Calculated properties

A Zn atom (bonded to 3 O and 1 H; to 4 O without the defect; 1.78 Å from the defect) at an O vacancy holding two H (charge 0; as two H on metals; the missing O was bonded to 2 In, 1 Ga and 1 Zn; nearest metals Ga at 1.7 Å, Zn at 2.1 Å, In at 2.5 Å, In at 2.8 Å and Ga at 2.9 Å) in reduced-density amorphous InGaZnO4 (ρ = 5.53 g cm⁻³) was studied in LAK on r2SCAN geometries (remark: such values missed their lab check; a learned potential made the glass; the sign means little, as η is near 1), where its nuclear quadrupole coupling constant C_Q of ⁶⁷Zn equals 24.8 MHz. Within r2SCAN+rVV10, GaEt3 adsorbed on bare α-quartz SiO2(0001), closed by siloxane bridges (molecularly adsorbed at 0.70 per nm²) is found to have a q_ads (Bader, net) of 0.01 e and an E_vac(after adsorption) − E_vac(before adsorption) of 0.07 eV.